Crystal & Space group & System & experiment & Functional & Remark & Result \\
\hline
beta-LiPb & Pm$\bar{3}$m & - & a = 3.561 Å (B2) & r2SCAN & the lattice has imaginary phonons at 295 K in one or more functionals & lattice constant a 3.542 Å \\
amorphous In-Ga-Zn-O (In:Ga:Zn = 5:1:6) & - & Zn atom (bonded to 5 O at 1.95 to 2.34 Å), defect-free, quenched sample 1 & - & r2SCAN & such values missed their lab check; a learned potential made the glass & quadrupole coupling C_Q of ⁶⁷Zn -20.3 MHz; field-gradient asymmetry η 0.31 \\
ZnMe2 adsorbed on bare amorphous InGaZnO4 & - & coverage 0.86 per nm², reacted: split into ZnCH3 (on O) and CH3 (on In), 1 Zn-C bond opened & - & rev-vdW-DF2//r2SCAN+rVV10 & not checked against measurements; one small patch, and a learned potential made the glass; other products may be lower & reactive adsorption energy from the gas (negative if exothermic) -2.18 eV \\
aqueous cleavage of the Ge-N bond of Ge(OH)3-NHGeH3 (a cluster model of germanium oxynitride) by OH⁻ & - & 3 further explicit waters, etchant at 1 mol/L, associative path & - & ωB97M-V/C-PCM//B3LYP-D4 & this method missed its lab check & Gibbs energy barrier at 25 °C (largest rise from the reactants or any minimum reached first) 34.9 kJ/mol; log10 of the Eyring rate per bond in s⁻¹ (25 °C, 1 mol/L of etchant) 6.7 \\
neutral K atom interacting with a neutral Hg atom in vacuum & - & lowest electronic state found, head-on collision, by centre-of-mass energy & - & scalar-relativistic r2SCAN & not checked against measurements & distance of closest approach (at 1000 eV) 0.632 Å; distance of closest approach (at 3000 eV) 0.4443 Å \\
amorphous In-Ga-Zn-O (In:Ga:Zn = 1:3:6) & - & O atom (bonded to 1 In and 3 Zn; 3.40 Å from the defect) at an O vacancy (charge +2; the missing O was bonded to 2 Ga and 2 Zn; nearest metals Zn at 2.4 Å, Ga at 2.4 Å, Zn at 2.5 Å, Ga at 3.0 Å and Zn at 3.1 Å) & - & r2SCAN & not checked against measurements; a learned potential made the glass; without the cell's charged background, about 0.2 eV higher per unit of positive charge; with the core hole its sign may differ & initial-state O 1s binding-energy shift (relative to its element's mean in the defect-free film) -0.37 eV; initial-state O 1s binding-energy shift (relative to the same atom without the defect) -0.15 eV \\
EtSH adsorbed on Si(111), with one CH3 on each top Si atom & - & coverage 0.87 per nm², intact & - & rev-vdW-DF2//r2SCAN+rVV10 & not checked against measurements & adsorption energy (negative if bound) -0.24 eV \\
amorphous In-Ga-Zn oxide (In:Ga:Zn = 3:1:2) & - & O atom (bonded to 2 In and 2 Zn; 2.22 Å from the defect) at interstitial H (charge -1; as a hydroxyl; nearest metals Zn at 2.4 Å, Zn at 2.4 Å, In at 2.6 Å, In at 2.7 Å and In at 2.9 Å) & - & HSE06 on r2SCAN geometries & such values missed their lab check; a learned potential made the glass; the structure isn't a minimum in HSE06; it may ionize in a larger cell; metals trap two of the electrons, and in HSE06 such forms are almost never as stable as charge +1; includes a lasting rearrangement of the glass & quadrupole coupling C_Q of ¹⁷O -1.73 MHz \\
monoclinic hafnia & - & Cu$_{\mathrm{i}}$, charge +2, spin 1/2, about Ci symmetry, nucleus: Hf with 7 O at 2.04 to 2.23 Å and 1 Cu at 2.55 Å, 2.55 Å from the atom with the most spin, mean of 2 alike & - & HSE06 & hardly checked against measurements for such a metal; the isotropic part lacks core polarization & isotropic ¹⁷⁷Hf hyperfine coupling a -5.49 MHz; axial ¹⁷⁷Hf hyperfine coupling b (A∥ = a + 2b) -0.32 MHz \\
electron-induced heterolytic cleavage YCl$_{3}$(CO) → YCl$_{2}$(CO)⁺ + Cl⁻ in the gas phase & - & - & - & B2GP-PLYP-D3(BJ)//ωB97X-D3(BJ) & not checked against measurements & thermochemical threshold energy at 0 K 8.10 eV \\
Si$_{2}$Cl$_{6}$ adsorbed on the clean InP(110) surface & - & coverage 0.68 per nm², intact & - & RPBE-D3//r2SCAN+rVV10 & the same calculation in r2SCAN+rVV10 missed its lab check; at best metastable, as a reacted form is lower in r2SCAN+rVV10 & adsorption energy (negative if bound) -0.86 eV \\
HN(CH$_{3}$)$_{2}$* → N(CH$_{3}$)$_{2}$* + H* on the Si-terminated (10$\bar{1}$1) surface of hexagonal MoSi$_{2}$ & - & - & - & harmonic transition-state theory on RPBE//rev-vdW-DF2 & - & log10 of the forward rate constant in s⁻¹ (200 °C) 6.1; log10 of the forward rate constant in s⁻¹ (300 °C) 7.4; log10 of the forward rate constant in s⁻¹ (400 °C) 8.3; log10 of the backward rate constant in s⁻¹ (300 °C, per site at unit coverages) 5.4; log10 of the reaction probability per collision from the gas (300 °C) -6.9 \\
CH$_{2}$NH$_{2}$ on the Si-terminated PtSi(011) surface (axes b < a < c) & - & - & - & rev-vdW-DF2 & this method missed its lab check & formation energy (against CH4(g), NH3(g) and H2(g)) 0.18 eV \\
7-layer WSe$_{2}$ with AbA BcB CaC AbA BcB CaC AbA stacking & - & sites lettered from the bottom, anions in capitals & - & r2SCAN+rVV10 & not checked against measurements & share of the conduction band minimum on layer 4 from the bottom 10 %; share of the conduction band minimum on layer 5 from the bottom 3 %; share of the conduction band minimum on layer 6 from the bottom 1 %; share of the conduction band minimum on layer 7 from the bottom 0.00 % \\
single Pt atom adsorbed on Ru(0001) with a monolayer of H in the fcc hollow sites & - & - & - & transition-state theory on rev-vdW-DF2 & the same calculation in r2SCAN+rVV10 missed its lab check on barriers; the adatom is metastable, as it's lower once it enters or rearranges the surface; the prefactor is assumed, and may be tenfold off; only a scale, as the barrier is under 3 kT & rate per path of hopping in the easiest direction (25 °C) 6.2e+12 s⁻¹; rate per path of hopping in the easiest direction (100 °C) 7.8e+12 s⁻¹; rate per path of hopping in the easiest direction (250 °C) 1.1e+13 s⁻¹; rate per path of hopping in the easiest direction (400 °C) 1.4e+13 s⁻¹ \\
gaseous BH2(OSiMe3) & - & name: (trimethylsiloxy)borane & - & B2GP-PLYP-D3(BJ)//ωB97X-D3(BJ) & not checked against measurements & vertical ionization energy 10.35 eV; adiabatic ionization energy 9.49 eV \\